Calculated properties

2H-AlN, nearest-neighbor H_i–Y_Al pair, charge 0, spin 1/2, about Cs symmetry, nucleus: N with 4 Al at 1.89 to 1.93 Å and 1 H at 2.04 Å, 2.04 Å from the atom with the most spin, mean of 2 alike by r2SCAN on HSE06 geometries (remark: this charge is never the stable one) → ¹⁴N quadrupole coupling constant e²qQ/h 0.32 MHz, spin density integrated over the atom's Voronoi cell 0.089 electrons